Computed values

gaseous Zn(vinyl)2 (name: divinylzinc) was studied in binary-encounter-Bethe (BEB) theory on G0W0 levels//ωB97X-D3(BJ) (remark: not checked against measurements), where its total electron-impact ionization cross section at 70 eV equals 13.3 Å², its total electron-impact ionization cross section at 100 eV equals 13.1 Å², its total electron-impact ionization cross section at 200 eV equals 10.8 Å², its total electron-impact ionization cross section at 500 eV equals 6.74 Å² and its total electron-impact ionization cross section at 1000 eV equals 4.24 Å².
Within binary-encounter-Bethe (BEB) theory on G0W0 levels//ωB97X-D3(BJ), gaseous Zn(tBu)2 (name: bis(tert-butyl)zinc) (remark: not checked against measurements) is found to have a total electron-impact ionization cross section at 70 eV of 27.1 Å², a total electron-impact ionization cross section at 100 eV of 26.4 Å², a total electron-impact ionization cross section at 200 eV of 21.3 Å², a total electron-impact ionization cross section at 500 eV of 12.8 Å² and a total electron-impact ionization cross section at 1000 eV of 7.88 Å².
Within binary-encounter-Bethe (BEB) theory on G0W0 levels//ωB97X-D3(BJ), gaseous AsCl2(hmds) (name: (bis(trimethylsilyl)amino)dichloroarsine) (remark: not checked against measurements) is found to have a total electron-impact ionization cross section at 70 eV of 38.8 Å², a total electron-impact ionization cross section at 100 eV of 37.0 Å², a total electron-impact ionization cross section at 200 eV of 28.5 Å², a total electron-impact ionization cross section at 500 eV of 16.3 Å² and a total electron-impact ionization cross section at 1000 eV of 9.74 Å².
gaseous P(NEtMe)2(OH) (name: bis(ethylmethylamino)(hydroxy)phosphine) was studied in binary-encounter-Bethe (BEB) theory on G0W0 levels//ωB97X-D3(BJ) (remark: not checked against measurements), where its total electron-impact ionization cross section at 70 eV equals 28.5 Å², its total electron-impact ionization cross section at 100 eV equals 27.7 Å², its total electron-impact ionization cross section at 200 eV equals 22.0 Å², its total electron-impact ionization cross section at 500 eV equals 12.9 Å² and its total electron-impact ionization cross section at 1000 eV equals 7.79 Å².
gaseous Ga(OH) (name: hydroxogallium) was studied in binary-encounter-Bethe (BEB) theory on G0W0 levels//ωB97X-D3(BJ) (remark: not checked against measurements), where its total electron-impact ionization cross section at 70 eV equals 5.43 Å², its total electron-impact ionization cross section at 100 eV equals 5.42 Å², its total electron-impact ionization cross section at 200 eV equals 4.63 Å², its total electron-impact ionization cross section at 500 eV equals 3.02 Å² and its total electron-impact ionization cross section at 1000 eV equals 1.95 Å².
gaseous RhO2 (name: rhodium dioxide) was studied in binary-encounter-Bethe (BEB) theory on G0W0 levels//ωB97X-D3(BJ) (remark: not checked against measurements), where its total electron-impact ionization cross section at 70 eV equals 7.95 Å², its total electron-impact ionization cross section at 100 eV equals 8.12 Å², its total electron-impact ionization cross section at 200 eV equals 7.01 Å², its total electron-impact ionization cross section at 500 eV equals 4.42 Å² and its total electron-impact ionization cross section at 1000 eV equals 2.76 Å².
gaseous SrI2 (name: strontium diiodide) was studied in binary-encounter-Bethe (BEB) theory on G0W0 levels//ωB97X-D3(BJ) (remark: not checked against measurements), where its total electron-impact ionization cross section at 70 eV equals 15.5 Å², its total electron-impact ionization cross section at 100 eV equals 13.8 Å², its total electron-impact ionization cross section at 200 eV equals 9.60 Å², its total electron-impact ionization cross section at 500 eV equals 5.11 Å² and its total electron-impact ionization cross section at 1000 eV equals 2.97 Å².
gaseous Cu(acac)(CO) (name: (acetylacetonato)(carbonyl)copper) was studied in binary-encounter-Bethe (BEB) theory on G0W0 levels//ωB97X-D3(BJ) (remark: not checked against measurements), where its total electron-impact ionization cross section at 70 eV equals 21.7 Å², its total electron-impact ionization cross section at 100 eV equals 22.1 Å², its total electron-impact ionization cross section at 200 eV equals 19.0 Å², its total electron-impact ionization cross section at 500 eV equals 12.1 Å² and its total electron-impact ionization cross section at 1000 eV equals 7.65 Å².
gaseous AlMe2Et (name: ethyldimethylaluminium) was studied in binary-encounter-Bethe (BEB) theory on G0W0 levels//ωB97X-D3(BJ) (remark: not checked against measurements), where its total electron-impact ionization cross section at 70 eV equals 16.2 Å², its total electron-impact ionization cross section at 100 eV equals 15.5 Å², its total electron-impact ionization cross section at 200 eV equals 11.9 Å², its total electron-impact ionization cross section at 500 eV equals 6.76 Å² and its total electron-impact ionization cross section at 1000 eV equals 4.05 Å².
gaseous BMe2I (name: iododimethylborane) was studied in binary-encounter-Bethe (BEB) theory on G0W0 levels//ωB97X-D3(BJ) (remark: not checked against measurements), where its total electron-impact ionization cross section at 70 eV equals 13.9 Å², its total electron-impact ionization cross section at 100 eV equals 13.0 Å², its total electron-impact ionization cross section at 200 eV equals 9.79 Å², its total electron-impact ionization cross section at 500 eV equals 5.52 Å² and its total electron-impact ionization cross section at 1000 eV equals 3.29 Å².
Within binary-encounter-Bethe (BEB) theory on G0W0 levels//ωB97X-D3(BJ), gaseous TeCl(SMe) (name: chloro(methanethiolato)tellurium) (remark: not checked against measurements) is found to have a total electron-impact ionization cross section at 70 eV of 16.0 Å², a total electron-impact ionization cross section at 100 eV of 14.9 Å², a total electron-impact ionization cross section at 200 eV of 11.1 Å², a total electron-impact ionization cross section at 500 eV of 6.19 Å² and a total electron-impact ionization cross section at 1000 eV of 3.67 Å².
gaseous AlCl(SH) (name: chloro(sulfanyl)aluminium) was studied in binary-encounter-Bethe (BEB) theory on G0W0 levels//ωB97X-D3(BJ) (remark: not checked against measurements), where its total electron-impact ionization cross section at 70 eV equals 10.9 Å², its total electron-impact ionization cross section at 100 eV equals 10.1 Å², its total electron-impact ionization cross section at 200 eV equals 7.44 Å², its total electron-impact ionization cross section at 500 eV equals 4.12 Å² and its total electron-impact ionization cross section at 1000 eV equals 2.44 Å².
Within binary-encounter-Bethe (BEB) theory on Hartree-Fock orbitals with an ωB97M-V threshold, gaseous ScCl2(NEt2) (name: dichloro(diethylamido)scandium) (remark: not checked against measurements) is found to have a total electron-impact ionization cross section at 70 eV of 21.7 Å², a total electron-impact ionization cross section at 100 eV of 21.2 Å², a total electron-impact ionization cross section at 200 eV of 16.8 Å², a total electron-impact ionization cross section at 500 eV of 9.81 Å² and a total electron-impact ionization cross section at 1000 eV of 5.94 Å².
gaseous Cu(OiPr) (name: isopropoxocopper) was studied in binary-encounter-Bethe (BEB) theory on G0W0 levels//ωB97X-D3(BJ) (remark: not checked against measurements), where its total electron-impact ionization cross section at 70 eV equals 14.6 Å², its total electron-impact ionization cross section at 100 eV equals 14.7 Å², its total electron-impact ionization cross section at 200 eV equals 12.7 Å², its total electron-impact ionization cross section at 500 eV equals 8.17 Å² and its total electron-impact ionization cross section at 1000 eV equals 5.18 Å².
Within binary-encounter-Bethe (BEB) theory on G0W0 levels//ωB97X-D3(BJ), gaseous AgO (name: silver monoxide) (remark: not checked against measurements) is found to have a total electron-impact ionization cross section at 70 eV of 7.63 Å², a total electron-impact ionization cross section at 100 eV of 7.71 Å², a total electron-impact ionization cross section at 200 eV of 6.62 Å², a total electron-impact ionization cross section at 500 eV of 4.19 Å² and a total electron-impact ionization cross section at 1000 eV of 2.62 Å².
Within binary-encounter-Bethe (BEB) theory on G0W0 levels//ωB97X-D3(BJ), gaseous Ru(OH)2 (name: dihydroxoruthenium) (remark: not checked against measurements) is found to have a total electron-impact ionization cross section at 70 eV of 10.3 Å², a total electron-impact ionization cross section at 100 eV of 10.3 Å², a total electron-impact ionization cross section at 200 eV of 8.64 Å², a total electron-impact ionization cross section at 500 eV of 5.32 Å² and a total electron-impact ionization cross section at 1000 eV of 3.29 Å².
gaseous SeCl(NHtBu) (name: (tert-butylamido)chloroselenium) was studied in binary-encounter-Bethe (BEB) theory on Hartree-Fock orbitals with an ωB97M-V threshold (remark: not checked against measurements), where its total electron-impact ionization cross section at 70 eV equals 19.5 Å², its total electron-impact ionization cross section at 100 eV equals 18.8 Å², its total electron-impact ionization cross section at 200 eV equals 14.8 Å², its total electron-impact ionization cross section at 500 eV equals 8.55 Å² and its total electron-impact ionization cross section at 1000 eV equals 5.16 Å².
Within binary-encounter-Bethe (BEB) theory on G0W0 levels//ωB97X-D3(BJ), gaseous Mn(OH)2 (name: dihydroxomanganese) (remark: not checked against measurements) is found to have a total electron-impact ionization cross section at 70 eV of 7.92 Å², a total electron-impact ionization cross section at 100 eV of 8.13 Å², a total electron-impact ionization cross section at 200 eV of 7.12 Å², a total electron-impact ionization cross section at 500 eV of 4.59 Å² and a total electron-impact ionization cross section at 1000 eV of 2.90 Å².
gaseous Ti(SMe)4 (name: tetrakis(methanethiolato)titanium) was studied in binary-encounter-Bethe (BEB) theory on G0W0 levels//ωB97X-D3(BJ) (remark: not checked against measurements), where its total electron-impact ionization cross section at 70 eV equals 33.5 Å², its total electron-impact ionization cross section at 100 eV equals 31.7 Å², its total electron-impact ionization cross section at 200 eV equals 24.1 Å², its total electron-impact ionization cross section at 500 eV equals 13.7 Å² and its total electron-impact ionization cross section at 1000 eV equals 8.21 Å².
gaseous TeH(NHMe) (name: hydrido(methylamido)tellurium) was studied in binary-encounter-Bethe (BEB) theory on G0W0 levels//ωB97X-D3(BJ) (remark: not checked against measurements), where its total electron-impact ionization cross section at 70 eV equals 11.6 Å², its total electron-impact ionization cross section at 100 eV equals 10.9 Å², its total electron-impact ionization cross section at 200 eV equals 8.22 Å², its total electron-impact ionization cross section at 500 eV equals 4.65 Å² and its total electron-impact ionization cross section at 1000 eV equals 2.78 Å².
Within binary-encounter-Bethe (BEB) theory on G0W0 levels//ωB97X-D3(BJ), gaseous Ga(OEt)2 (name: diethoxogallium) (remark: not checked against measurements) is found to have a total electron-impact ionization cross section at 70 eV of 18.4 Å², a total electron-impact ionization cross section at 100 eV of 18.2 Å², a total electron-impact ionization cross section at 200 eV of 15.0 Å², a total electron-impact ionization cross section at 500 eV of 9.20 Å² and a total electron-impact ionization cross section at 1000 eV of 5.72 Å².
Within binary-encounter-Bethe (BEB) theory on G0W0 levels//ωB97X-D3(BJ), gaseous Ga(CF3) (name: (trifluoromethyl)gallium) (remark: not checked against measurements) is found to have a total electron-impact ionization cross section at 70 eV of 8.10 Å², a total electron-impact ionization cross section at 100 eV of 8.48 Å², a total electron-impact ionization cross section at 200 eV of 7.66 Å², a total electron-impact ionization cross section at 500 eV of 5.13 Å² and a total electron-impact ionization cross section at 1000 eV of 3.32 Å².
gaseous Fe(C2H4)(CO)4 (name: tetracarbonyl(ethylene)iron) was studied in binary-encounter-Bethe (BEB) theory on G0W0 levels//ωB97X-D3(BJ) (remark: not checked against measurements), where its total electron-impact ionization cross section at 70 eV equals 20.9 Å², its total electron-impact ionization cross section at 100 eV equals 21.4 Å², its total electron-impact ionization cross section at 200 eV equals 18.4 Å², its total electron-impact ionization cross section at 500 eV equals 11.6 Å² and its total electron-impact ionization cross section at 1000 eV equals 7.24 Å².
Within binary-encounter-Bethe (BEB) theory on G0W0 levels//ωB97X-D3(BJ), gaseous YEtCl2 (name: dichloro(ethyl)yttrium) (remark: not checked against measurements) is found to have a total electron-impact ionization cross section at 70 eV of 17.7 Å², a total electron-impact ionization cross section at 100 eV of 16.9 Å², a total electron-impact ionization cross section at 200 eV of 13.1 Å², a total electron-impact ionization cross section at 500 eV of 7.49 Å² and a total electron-impact ionization cross section at 1000 eV of 4.49 Å².